LC-ωPBE-D3(BJ)/SMD//B3LYP-D4 gives aqueous Si–Si hydrolysis of the silicon model cluster SiH₂(OH)–SiH(SiH₃)₂ (3 further explicit waters, in pure water, direct path with no adduct) (remark: this method missed its lab check; the change with temperature is unreliable) a log10 of the Eyring rate constant per bond (s⁻¹) in pure water at 80 °C of -2.9 and a log10 of the Eyring rate constant per bond (s⁻¹) in pure water at 160 °C of -1.5. PBE0-D3(BJ)//ωB97X-D3(BJ) gives gaseous IrBr⁻ (quartet, anion of: iridium monobromide) (remark: a ground state's spin is unsure) an electronic energy of the doublet relative to the quartet of 0.14 eV.